Calculated properties

crystal  space group  case  functional  remark  E_form [eV]
tetragonal Ti₂Ge  P4/nmm  neutral titanium vacancy (V_Ti) (8-fold site), Ti-rich case, periodic cell with 24 atoms  PBEsol  -  1.66
MgZn2S3  I-4m2  neutral S vacancy (next to 4 Zn), 30-atom cell, from the pure elements  r²SCAN  -  4.18
triclinic CdHgZnSe₃  P1  neutral zinc vacancy (V_Zn) (site 1 of 2), 24-atom cell, chemical potentials of the pure elements  PBEsol  -  2.89
monoclinic VNbO₄  C2/c  neutral oxygen vacancy (Vac_O) (3-fold site), 24-atom cell, chemical potentials of the pure elements  PBEsol  -  4.65
monoclinic Al₆PAs₃Sb₂  Pm  neutral arsenic vacancy (V_As) (site 2 of 3), 24-atom cell, chemical potentials of the pure elements  PBEsol  -  3.30
hexagonal Ti₄C₂AsSe  P-6m2  neutral titanium interstitial (Tiᵢ), 32-atom cell, chemical potentials of the pure elements  PET-OMAD-S (machine-learned potential)  -  3.48
orthorhombic CdHgZn₂Se₄  Pmm2  neutral cadmium vacancy (V_Cd), 32-atom cell, chemical potentials of the pure elements  LDA  doubtful: it includes the strain energy of another functional's geometry  3.19
tetragonal TiTaWRu  P4mm  neutral titanium vacancy (V_Ti), 32-atom cell, chemical potentials of the pure elements  r²SCAN+SOC  doubtful: it includes the strain energy of another functional's geometry  4.73
SrLaPt2P2  P63/mmc  neutral Pt interstitial, 48-atom cell, from the pure elements  r²SCAN+D3(BJ)-ATM  -  1.05
orthorhombic YRu₂GeC  Cmcm  neutral carbon interstitial (Cᵢ), 30-atom cell, chemical potentials of the pure elements  PET-MAD-S 1.6 (machine-learned potential)  -  1.45
orthorhombic Mg₂HgZn₂Te₅  Imm2  neutral mercury interstitial (Hgᵢ), 30-atom cell, chemical potentials of the pure elements  r²SCAN  -  1.48
tetragonal ordered GaAs₀.₂₅Sb₀.₇₅  P-4m2  neutral copper interstitial (Cuᵢ), 32-atom cell, chemical potentials of the pure elements  r²SCAN  -  1.75